DFT results

CrSi2 (chromium disilicide) (No. 181), (0001) face, 6.4 Å film | DFT (PBEsol) (remark: doubtful: it includes the strain energy of another functional's geometry) | specific surface energy: 2.16 J/m^2
Cs2SnGeBr4Cl2 (No. 47) | PET-OMat-S (machine-learned potential) | volume: 36.7 Å^3/atom
Hg2AsI (No. 160), two-dimensional crystal, 3 layers | DFT-LDA (remark: doubtful) | workfunction: 4.08 eV
CdZnTe2 (No. 115), V_Cd[0], 32-atom cell | HSE06+D3(BJ) | calculated widest DOS gap near the Fermi level EF: 1.477 eV | calculated energy gap between occupied and unoccupied states: 0.000 eV | net magnetic moment of the simulation cell (spin only): 2 μB | maximum site-projected spin moment: 0.181 μB
Mg2CdO3 (P-3m1), P substituting for O (next to 3 Cd and 3 Mg), 1 in 12 | DFT (PBEsol) (remark: doubtful) | net magnetic moment of the simulation cell (spin only): 0.366 μB | maximum site-projected spin moment: 0.103 μB
ScNi6C2TeS (Pm) | DFT (PBEsol) | ρ_calc: 6.634 g cm⁻³ | average nearest-neighbor distance ⟨dNN⟩: 1.991 Å | lattice parameter a: 6.501 Å | lattice constant b: 3.579 Å | lattice parameter c: 6.628 Å | lattice parameter β (conventional cell): 109.5 deg
hexagonal cadmium(II) telluride (10-10), 7.9 Å film | r2SCAN meta-GGA | electron affinity (EA): 3.76 eV [experiment: CdTe (zinc blende, F-43m): electron affinity 4.28 eV (300 K)]
B20 manganese silicide (0 0 1) (No. 198), 4.5 Å film | DFT (PBE) | workfunction: 4.43 eV
Ge3C (No. 156) | DFT (PBE) | electronic density of states near the Fermi level (within about 0.4 eV): 0.194 states/eV per atom
Cd3S2Se (1 0 0) (No. 44), 8.4 Å film | DFT-LDA | calculated bandgap energy: 1.43 eV
Cu2WS2Se2 (Fmm2), sheet, 2 layers | DFT-LDA (remark: doubtful) | IP: 5.79 eV
In2TeSe (P3m1), sheet, 2 layers | r2SCAN+D3(BJ) | IP: 5.43 eV